[rMS-RPBEl] W2Ta2CN3 (space group Pm) (remark: doubtful: it includes the strain energy of another functional's geometry): formation energy = -0.48 eV/atom
[r²SCAN+SOC] MoCs2OF5 (space group I4mm): highest spin moment of any atom = 0.892 μB, largest magnitude of the atomic orbital moment μ_L = 0.047 μB
[DFT-PBEsol] SnPb3O6 (space group R-3), at 3 GPa (remark: without LO-TO splitting): maximum zone-center phonon frequency (no LO-TO splitting) = 665 cm^-1
[DFT-PBEsol] RbCuSeTe2 (space group C2/c) (remark: without LO-TO splitting): maximum zone-center phonon frequency (no LO-TO splitting) = 191 cm^-1
[DFT-r2SCAN] TiAg (space group Cmme), on the lattice of MgTi: average nearest-neighbor distance = 2.841 angstrom, mean Ag-site bond distance (CN = 12) = 3.111 angstrom
[N12] Ga2Ni2ScCa (space group P-3m1): min. optical phonon freq. at Γ (imag. as negative) = 94.24 cm^-1
[DFT-PBEsol] Hf2SnSSe5 (space group P3m1) (remark: doubtful: it includes the strain energy of another functional's geometry): formation energy = -1.04 eV/atom
[DFT-r2SCAN] PbThRb2SeS3 (space group Pm) (remark: doubtful): harmonic mean of the directional hole effective masses = 0.652 m0
[optPBE-vdW] Zn3Hg3Cd2S8 (space group P3m1): formation energy = -0.55 eV/atom
[GAM] Hg3CdSTe3 (space group Amm2), -0.8% biaxial strain in the (001) plane: E_strained − E_unstrained = 0.641 meV/atom, mean in-plane normal stress in the tension-positive convention = -0.278 GPa
[DFT-r2SCAN] Ca2Cs4Te3S (space group Cm): formation energy = -1.54 eV/atom
[DFT-PBEsol] Ag5In (space group P-6m2) (remark: without LO-TO splitting): maximum zone-center phonon frequency (no LO-TO splitting) = 172 cm^-1